Simulation summary

Compound; Space group; Theory; Result
orthorhombic Ti2VC3; Immm; r2SCAN+SOC; DOS within ~0.2 eV of E_F 0.321 states/eV per atom
cubic VMo; Fd-3m; r2SCAN; "DOS within ~0.2 eV of E_F 0.841 states/eV per atom; Fermi velocity averaged over the Fermi surface 5.330 10⁵ m/s; Drude ħω_p (rms average over x, y and z) 7.225 eV; mean ρ_0 × λ over crystal directions 6.380 10⁻¹⁶ Ω m²"